crystal, symmetry, case, functional, remark, net spin on the atom (in its Voronoi cell) [electrons]
polar orthorhombic HfO2, Pca21, "Ti_Hf–V_O pair, charge -1, spin 1/2, on the O site with 4 Hf at a mean 2.18 Å, about C1 symmetry, nucleus: Hf with 6 O at 2.05 to 2.22 Å, 3.35 Å from the atom with the most spin, mean of 2 alike", PBEsol on HSE06 geometries, the electron may be partly the host's own, 0.015